compound	system	method	result
gas-phase ligand-exchange TS for SiH(CH3)3 + AlCl3 → SiHCl(CH3)2 + Al(CH3)Cl2	on the S = 0 spin surface	ωB97X-D3(BJ)	Al-C distance (forming bond) 2.01 Å; Al-C Mayer bond order (forming bond) 0.79
reactant-side complex (gas-phase ligand exchange, Ir(CH2CHCH2)(CO)3 + Al(CH3)3 → Ir(CH3)(CO)3 + Al(CH2CHCH2)(CH3)2)	total electron spin 0	ωB97X-D3(BJ)	Al-C distance (bond that the reaction forms) 3.08 Å; Al-C Mayer bond order (bond that the reaction forms) 0.00
gaseous [AlMe2(OiPr)]2	-	PBE0-D3(BJ)	Al-C distance (centre to ligand) 1.960 Å; shortest Al-O distance (centre to ligand) 1.854 Å; longest Al-O distance (centre to ligand) 1.857 Å; intrinsic atomic orbital charge on the central Al 1.20 e; Bader charge on the central Al 2.42 e; distance between the two central atoms 2.814 Å
an intermediate of the gas-phase ligand exchange Ir(C2H4)2Cp + AlCl3 → Ir(C2H4)2Cl + AlCpCl2	singlet, with both the old and the new bonds	ωB97X-D3(BJ)	Al-C distance (bond that the reaction forms) 2.03 Å; Al-C Mayer bond order (bond that the reaction forms) 0.93
product adduct of Al(CH3)2Cl and Si(CH3)(OSiH3)3 resulting from the gas-phase reaction between Al(CH3)3 and SiCl(OSiH3)3	singlet; second reactant: a molecular model of a chloride; surface modeled: silica	ωB97X-D3(BJ)	Al-C distance (bond that the reaction breaks) 3.83 Å; Al-C Mayer bond order (bond that the reaction breaks) 0.00; Si-Cl distance (bond that the reaction breaks) 3.37 Å; Si-Cl Mayer bond order (bond that the reaction breaks) 0.07; Al-Cl distance (bond that the reaction forms) 2.17 Å; Al-Cl Mayer bond order (bond that the reaction forms) 0.94